With DFT (r2SCAN), we obtain for sulfur-doped Si$_3$Ge (P-4m2) containing 7.5×10²⁰ cm⁻³ of substitutional S_Ge (6.25% of that sublattice) (chemically ordered alloy, periodic neutral impurities, r2SCAN lattice of the undoped host, spin-orbit coupling neglected) (remark: not checked against measurements; a negative gap means that bands overlap; its carriers are neither clearly free nor bound) a calculated gap between occupied and unoccupied bands of the doped supercell at the sampled k-points of -0.150 eV.

Calculations on MgZnO$_2$ in space group Pmc2₁ doped to 2.6×10²¹ cm⁻³ with Si on the Zn sublattice (12.5% of sites) (ordered (non-random) alloy, ordered array of neutral dopants, undoped-host r2SCAN cell, site point group Cs, SOC off) with HSE06 on r2SCAN geometries (remark: not checked against measurements; the host is distorted throughout the cell) yield a calculated gap between occupied and unoccupied bands of the doped supercell at the sampled k-points of 2.182 eV.

With HSE06 on r2SCAN geometries, we obtain for Si (Fd-3m) with Ti on 3.12% of the Si sites (1.5×10²¹ cm⁻³) (periodic array of neutral dopants, at the undoped r2SCAN lattice, no spin-orbit coupling) (remark: not checked against measurements; other states lie between the host-like edges) a calculated gap between occupied and unoccupied bands of the doped supercell at the sampled k-points of 1.158 eV.

Calculations on hexagonal 2H-MoS$_2$ (P63/mmc) with Mo sites 4.17% occupied by Hf (7.7×10²⁰ dopants/cm³) (layered crystal in bulk form, neutral dopant superlattice, r2SCAN+rVV10 cell parameters of the undoped host, SOC excluded) with LAK on r2SCAN+rVV10 geometries (remark: not checked against measurements; its carriers just fill a band of the ordered array, and might be free in a random alloy) yield a calculated gap between occupied and unoccupied bands of the doped supercell at the sampled k-points of 0.186 eV.

Calculations on HfS$_2$ in space group P-3m1 doped to 6.2×10²⁰ cm⁻³ with Nb on the Hf sublattice (4.17% of sites) (bulk layered crystal, periodic array of neutral dopants, at the undoped r2SCAN+rVV10 lattice, site symmetry 2/m, no spin-orbit coupling) with r2SCAN on r2SCAN+rVV10 geometries (remark: not checked against measurements; another form is close in energy, and other methods may prefer it; other states lie between the host-like edges) yield a calculated gap between occupied and unoccupied bands of the doped supercell at the sampled k-points of 0.306 eV.

With LAK on r2SCAN geometries, we obtain for Y-substituted In$_2$O$_3$ (Ia-3, 1.56% of In atoms replaced, dopant density 4.8×10²⁰ cm⁻³) (neutral dopant in a periodic supercell, site coordinated by 6 O, undoped r2SCAN lattice parameters, site symmetry 2, without SOC) (remark: not checked against measurements; another form is close in energy, and other methods may prefer it) a calculated gap between occupied and unoccupied bands of the doped supercell at the sampled k-points of 1.969 eV.

With LAK on r2SCAN geometries, we obtain for InAlP$_2$, P-4m2 phase, with 1.56% of P replaced by Si (3.4 × 10^20 cm^-3) (chemically ordered alloy, periodic neutral impurities, r2SCAN lattice of the undoped host, spin-orbit coupling neglected) (remark: not checked against measurements; other states lie between the host-like edges) a calculated gap between occupied and unoccupied bands of the doped supercell at the sampled k-points of 0.317 eV.